DFT (r2SCAN) predicts that RbTaP2O8 (space group P-3) has a bulk modulus of 21 GPa.
hybrid DFT (HSE06) gives AgNaGeF6 (space group P21/c) a calculated band gap of 4.78 eV.
DFT (r2SCAN) predicts that W2ScN4 (space group P-3m1) has a volume of 11.3 Å³/atom.
r2SCAN+rVV10 gives CsSi3P2 (space group C2/m) a density of 3.18 g/cm³, an energy above competing phases of 32 meV/atom and a cohesive energy of 4.05 eV/atom.
DFT (r2SCAN) gives NiZr2N (space group Cmcm) a density of 7.32 g/cm³, an energy above competing phases of 89 meV/atom, a cohesive energy of 6.32 eV/atom and a states at Fermi level of 0.67 per eV per atom.
r2SCAN+rVV10 predicts that Th3Sr3F16 (space group P31m) (remark: with spin-orbit coupling) has an energy above competing phases of 81 meV/atom.
hybrid DFT (HSE06) predicts that Mg3Si4O10F2 (space group Cc) has a calculated least direct gap of 7.47 eV.
rev-vdW-DF2 gives MoTiTe (space group P4/nmm) a formation energy of -0.37 eV/atom.